First-principles data

crystal; symmetry; system; theory; result
ZnSnP2; P-4m2; -1% biaxial strain in the (001) plane; MS2; V/N 22.2 Å3/atom
beta-Cu2HgI4; I-42m; -; DFT (LDA); lowest optical phonon frequency at Γ (imaginary shown as negative) 40.54 cm^-1